Relaxed structures from a DFT study of PH3 adsorbed on GaN(10-10), with one NH2 on each top Ga and one H on each top N

They can include metastable forms and reference structures, such as a clean host or a free molecule. Learned potentials proposed many of the starting structures, and made any amorphous part.

A slab (Ga48H39N60P), relaxed in r2SCAN+rVV10 with the first 72 atoms held:
148
Lattice="10.8451 0 0 -4.9375 9.0948 0 0 0 31" pbc="T T F"
H 2.153 0.94 5
H 4.947 2.454 5.001
H 7.739 3.969 5
H -0.313 5.485 5.001
H 2.476 7.003 5
H 5.271 8.517 5.001
H 4.32 0.944 5.148
H 7.113 2.458 5.148
H -0.94 3.975 5.149
H 1.854 5.49 5.149
H 4.644 7.007 5.148
H -3.407 8.523 5.148
N 1.445 0.383 5.471
N 4.237 1.899 5.471
N 7.03 3.414 5.471
N -1.023 4.93 5.472
N 1.769 6.446 5.472
N 4.561 7.962 5.471
H 8.385 1.216 6.479
H 0.332 2.733 6.479
H 3.125 4.248 6.479
H 5.918 5.764 6.479
H -2.135 7.279 6.479
H 0.656 8.796 6.479
Ga 1.394 0.711 7.309
Ga 4.186 2.227 7.309
Ga 6.979 3.743 7.309
Ga -1.074 5.258 7.309
Ga 1.718 6.775 7.31
Ga 4.51 8.29 7.309
N 8.537 0.934 7.448
N 0.484 2.45 7.448
N 3.276 3.966 7.448
N 6.068 5.481 7.448
N -1.985 6.997 7.448
N 0.807 8.513 7.448
Ga 6.809 0.778 8.312
N 3.084 0.95 8.274
Ga -1.244 2.294 8.312
N 5.876 2.466 8.274
Ga 1.548 3.81 8.312
N 8.668 3.982 8.274
Ga 4.341 5.326 8.312
N 0.615 5.498 8.275
Ga -3.712 6.841 8.312
N 3.407 7.013 8.274
Ga -0.92 8.357 8.312
N 6.199 8.529 8.274
N 7.122 0.198 10.128
Ga 2.789 1.514 10.105
N -0.93 1.714 10.127
Ga 5.582 3.03 10.106
N 1.862 3.23 10.127
Ga 8.374 4.546 10.106
N 4.654 4.745 10.127
Ga 0.321 6.062 10.106
N -3.399 6.261 10.127
Ga 3.113 7.577 10.106
N -0.607 7.777 10.128
Ga 5.905 9.093 10.105
Ga 5.421 0.001 11.048
N 1.697 0.198 11.031
Ga 8.213 1.517 11.047
N 4.489 1.714 11.031
Ga 0.16 3.033 11.048
N 7.282 3.229 11.032
Ga 2.952 4.549 11.048
N -0.771 4.745 11.031
Ga 5.745 6.064 11.048
N 2.021 6.261 11.031
Ga -2.309 7.58 11.048
N 4.813 7.777 11.031
Ga 1.394 0.759 12.864
N 8.517 0.955 12.876
Ga 4.186 2.275 12.863
N 0.464 2.47 12.877
Ga 6.979 3.791 12.863
N 3.255 3.986 12.876
Ga -1.073 5.307 12.863
N 6.048 5.502 12.876
Ga 1.719 6.823 12.863
N -2.005 7.018 12.876
Ga 4.51 8.339 12.864
N 0.787 8.534 12.877
Ga 6.816 0.756 13.799
N 3.096 0.956 13.787
Ga 9.609 2.271 13.799
N 5.888 2.47 13.783
Ga 1.556 3.788 13.798
N -2.163 3.986 13.783
Ga 4.347 5.304 13.798
N 0.628 5.503 13.784
Ga 7.139 6.821 13.798
N 3.42 7.02 13.787
Ga -0.914 8.336 13.799
N -4.634 8.535 13.787
Ga -0.007 0.015 15.608
N 7.114 0.194 15.627
Ga 2.783 1.533 15.606
N 9.906 1.708 15.628
Ga 5.574 3.05 15.6
N 1.852 3.226 15.626
Ga -2.478 4.567 15.599
N 4.642 4.741 15.624
Ga 0.314 6.084 15.602
N 7.437 6.26 15.624
Ga 3.108 7.597 15.607
N -0.616 7.776 15.627
N 1.718 0.173 16.488
N 4.51 1.691 16.483
N 7.301 3.208 16.474
N -0.753 4.724 16.478
N 2.04 6.238 16.484
N 4.834 7.749 16.488
Ga 8.217 1.484 16.583
Ga 0.165 2.999 16.585
Ga 2.958 4.51 16.587
Ga 5.753 6.019 16.587
Ga -2.302 7.54 16.591
Ga 0.489 9.059 16.59
H 1.535 0.534 17.43
H 4.331 2.063 17.422
H 7.12 3.584 17.412
H -0.93 5.092 17.419
H 1.862 6.604 17.424
H 4.672 8.102 17.436
N 8.498 0.868 18.349
N 0.463 2.359 18.335
N 3.263 3.855 18.331
N 6.079 5.332 18.314
N -1.978 6.882 18.331
N 0.798 8.411 18.337
H 7.787 0.176 18.584
H -0.261 1.684 18.578
H 2.541 3.182 18.584
H 5.352 4.667 18.574
H -2.688 6.194 18.574
H 0.088 7.721 18.58
H 8.418 1.603 19.045
H 0.43 3.08 19.049
H 6.086 6.052 19.03
H -2.035 7.598 19.049
H 5.689 0.033 19.055
H 3.255 4.568 19.053
P 5.526 8.367 20.373
H 4.173 8.081 20.679
H 10.391 0.613 20.819
H 5.999 7.881 21.625

A slab (Ga48H39N60P), relaxed in r2SCAN+rVV10 with the first 72 atoms held:
148
Lattice="10.8451 0 0 -4.9375 9.0948 0 0 0 31" pbc="T T F"
H 2.153 0.94 5
H 4.947 2.454 5.001
H 7.739 3.969 5
H -0.313 5.485 5.001
H 2.476 7.003 5
H 5.271 8.517 5.001
H 4.32 0.944 5.148
H 7.113 2.458 5.148
H -0.94 3.975 5.149
H 1.854 5.49 5.149
H 4.644 7.007 5.148
H -3.407 8.523 5.148
N 1.445 0.383 5.471
N 4.237 1.899 5.471
N 7.03 3.414 5.471
N -1.023 4.93 5.472
N 1.769 6.446 5.472
N 4.561 7.962 5.471
H 8.385 1.216 6.479
H 0.332 2.733 6.479
H 3.125 4.248 6.479
H 5.918 5.764 6.479
H -2.135 7.279 6.479
H 0.656 8.796 6.479
Ga 1.394 0.711 7.309
Ga 4.186 2.227 7.309
Ga 6.979 3.743 7.309
Ga -1.074 5.258 7.309
Ga 1.718 6.775 7.31
Ga 4.51 8.29 7.309
N 8.537 0.934 7.448
N 0.484 2.45 7.448
N 3.276 3.966 7.448
N 6.068 5.481 7.448
N -1.985 6.997 7.448
N 0.807 8.513 7.448
Ga 6.809 0.778 8.312
N 3.084 0.95 8.274
Ga -1.244 2.294 8.312
N 5.876 2.466 8.274
Ga 1.548 3.81 8.312
N 8.668 3.982 8.274
Ga 4.341 5.326 8.312
N 0.615 5.498 8.275
Ga -3.712 6.841 8.312
N 3.407 7.013 8.274
Ga -0.92 8.357 8.312
N 6.199 8.529 8.274
N 7.122 0.198 10.128
Ga 2.789 1.514 10.105
N -0.93 1.714 10.127
Ga 5.582 3.03 10.106
N 1.862 3.23 10.127
Ga 8.374 4.546 10.106
N 4.654 4.745 10.127
Ga 0.321 6.062 10.106
N -3.399 6.261 10.127
Ga 3.113 7.577 10.106
N -0.607 7.777 10.128
Ga 5.905 9.093 10.105
Ga 5.421 0.001 11.048
N 1.697 0.198 11.031
Ga 8.213 1.517 11.047
N 4.489 1.714 11.031
Ga 0.16 3.033 11.048
N 7.282 3.229 11.032
Ga 2.952 4.549 11.048
N -0.771 4.745 11.031
Ga 5.745 6.064 11.048
N 2.021 6.261 11.031
Ga -2.309 7.58 11.048
N 4.813 7.777 11.031
Ga 1.394 0.759 12.863
N 8.516 0.955 12.876
Ga 4.186 2.275 12.862
N 0.463 2.47 12.875
Ga 6.979 3.791 12.863
N 3.256 3.987 12.876
Ga -1.073 5.307 12.864
N 6.048 5.503 12.877
Ga 1.718 6.822 12.864
N -2.005 7.018 12.878
Ga 4.51 8.338 12.864
N 0.787 8.533 12.877
Ga 6.816 0.755 13.799
N 3.097 0.954 13.783
Ga 9.608 2.273 13.797
N 5.889 2.471 13.783
Ga 1.555 3.788 13.797
N -2.164 3.988 13.785
Ga 4.347 5.305 13.799
N 0.628 5.504 13.788
Ga 7.139 6.82 13.8
N 3.419 7.019 13.788
Ga -0.912 8.334 13.8
N -4.634 8.534 13.785
Ga -0.008 0.017 15.604
N 7.113 0.193 15.628
Ga 2.783 1.532 15.601
N 9.905 1.71 15.624
Ga 5.574 3.052 15.599
N 1.849 3.223 15.621
Ga -2.477 4.569 15.603
N 4.644 4.744 15.626
Ga 0.317 6.079 15.608
N 7.435 6.26 15.63
Ga 3.106 7.595 15.608
N -0.614 7.773 15.63
N 1.718 0.173 16.483
N 4.51 1.691 16.477
N 7.298 3.211 16.476
N -0.751 4.719 16.484
N 2.043 6.232 16.491
N 4.832 7.755 16.486
Ga 8.217 1.487 16.579
Ga 0.167 2.992 16.587
Ga 2.96 4.499 16.59
Ga 5.748 6.026 16.592
Ga -2.301 7.542 16.591
Ga 0.489 9.062 16.588
H 1.536 0.549 17.42
H 4.331 2.069 17.414
H 7.117 3.575 17.417
H -0.929 5.088 17.424
H 1.878 6.581 17.44
H 4.65 8.123 17.425
N 8.5 0.858 18.335
N 0.472 2.32 18.324
N 3.276 3.804 18.313
N 6.051 5.375 18.337
N -1.985 6.885 18.332
N 0.795 8.453 18.354
H 2.578 3.094 18.529
H 7.743 0.22 18.58
H -0.26 1.661 18.583
H 5.321 4.715 18.601
H -2.696 6.201 18.587
H 0.121 7.727 18.593
H 8.497 1.588 19.04
H 3.193 4.506 19.042
H 5.617 0.086 19.053
H 0.497 3.026 19.052
H 6.066 6.092 19.055
H -1.999 7.595 19.056
H 3.935 7.902 19.889
P 3.162 6.835 20.411
H 2.304 7.69 21.148
H 4.04 6.615 21.507

A slab (Ga48H39N60P), relaxed in r2SCAN+rVV10 with the first 72 atoms held:
148
Lattice="10.8451 0 0 -4.9375 9.0948 0 0 0 31" pbc="T T F"
H 2.153 0.94 5
H 4.947 2.454 5.001
H 7.739 3.969 5
H -0.313 5.485 5.001
H 2.476 7.003 5
H 5.271 8.517 5.001
H 4.32 0.944 5.148
H 7.113 2.458 5.148
H -0.94 3.975 5.149
H 1.854 5.49 5.149
H 4.644 7.007 5.148
H -3.407 8.523 5.148
N 1.445 0.383 5.471
N 4.237 1.899 5.471
N 7.03 3.414 5.471
N -1.023 4.93 5.472
N 1.769 6.446 5.472
N 4.561 7.962 5.471
H 8.385 1.216 6.479
H 0.332 2.733 6.479
H 3.125 4.248 6.479
H 5.918 5.764 6.479
H -2.135 7.279 6.479
H 0.656 8.796 6.479
Ga 1.394 0.711 7.309
Ga 4.186 2.227 7.309
Ga 6.979 3.743 7.309
Ga -1.074 5.258 7.309
Ga 1.718 6.775 7.31
Ga 4.51 8.29 7.309
N 8.537 0.934 7.448
N 0.484 2.45 7.448
N 3.276 3.966 7.448
N 6.068 5.481 7.448
N -1.985 6.997 7.448
N 0.807 8.513 7.448
Ga 6.809 0.778 8.312
N 3.084 0.95 8.274
Ga -1.244 2.294 8.312
N 5.876 2.466 8.274
Ga 1.548 3.81 8.312
N 8.668 3.982 8.274
Ga 4.341 5.326 8.312
N 0.615 5.498 8.275
Ga -3.712 6.841 8.312
N 3.407 7.013 8.274
Ga -0.92 8.357 8.312
N 6.199 8.529 8.274
N 7.122 0.198 10.128
Ga 2.789 1.514 10.105
N -0.93 1.714 10.127
Ga 5.582 3.03 10.106
N 1.862 3.23 10.127
Ga 8.374 4.546 10.106
N 4.654 4.745 10.127
Ga 0.321 6.062 10.106
N -3.399 6.261 10.127
Ga 3.113 7.577 10.106
N -0.607 7.777 10.128
Ga 5.905 9.093 10.105
Ga 5.421 0.001 11.048
N 1.697 0.198 11.031
Ga 8.213 1.517 11.047
N 4.489 1.714 11.031
Ga 0.16 3.033 11.048
N 7.282 3.229 11.032
Ga 2.952 4.549 11.048
N -0.771 4.745 11.031
Ga 5.745 6.064 11.048
N 2.021 6.261 11.031
Ga -2.309 7.58 11.048
N 4.813 7.777 11.031
Ga 1.394 0.759 12.864
N 8.516 0.955 12.876
Ga 4.186 2.275 12.863
N 0.463 2.47 12.877
Ga 6.978 3.791 12.863
N 3.256 3.986 12.877
Ga -1.074 5.306 12.863
N 6.047 5.502 12.877
Ga 1.719 6.823 12.862
N -2.006 7.018 12.876
Ga 4.511 8.339 12.863
N 0.787 8.534 12.876
Ga 6.816 0.757 13.798
N 3.096 0.956 13.786
Ga 9.608 2.271 13.798
N 5.888 2.472 13.786
Ga 1.556 3.787 13.799
N -2.165 3.986 13.782
Ga 4.347 5.304 13.8
N 0.629 5.503 13.782
Ga 7.138 6.82 13.799
N 3.42 7.019 13.785
Ga -0.913 8.336 13.797
N -4.633 8.536 13.787
Ga -0.007 0.018 15.607
N 7.113 0.195 15.625
Ga 2.784 1.529 15.606
N 9.904 1.709 15.627
Ga 5.574 3.05 15.604
N 1.852 3.223 15.627
Ga -2.479 4.567 15.599
N 4.642 4.742 15.629
Ga 0.315 6.083 15.599
N 7.432 6.258 15.625
Ga 3.106 7.598 15.602
N -0.615 7.775 15.624
N 1.72 0.169 16.489
N 4.51 1.689 16.485
N 7.301 3.208 16.481
N -0.752 4.723 16.47
N 2.041 6.237 16.481
N 4.831 7.755 16.485
Ga 8.216 1.481 16.587
Ga 0.162 3 16.581
Ga 2.956 4.508 16.59
Ga 5.748 6.027 16.59
Ga -2.298 7.534 16.589
Ga 0.49 9.057 16.588
H 1.543 0.535 17.43
H 4.33 2.057 17.425
H 7.124 3.578 17.421
H -0.934 5.1 17.407
H 1.864 6.605 17.421
H 4.65 8.12 17.426
N 8.514 0.837 18.337
N 0.431 2.364 18.337
N 3.263 3.852 18.332
N 6.056 5.381 18.337
N -1.961 6.828 18.306
N 0.81 8.403 18.33
H 7.812 0.137 18.572
H -0.33 1.731 18.58
H 2.56 3.161 18.587
H 5.346 4.696 18.589
H -2.7 6.181 18.577
H 0.121 7.693 18.57
H 0.436 3.093 19.043
H -1.904 7.527 19.04
H 5.686 0.015 19.056
H 8.45 1.55 19.057
H 3.242 4.56 19.058
H 6.031 6.095 19.058
H -4.683 8.678 19.474
P -3.656 9.052 20.38
H 0.43 0.827 21.11
H -3.909 7.947 21.242
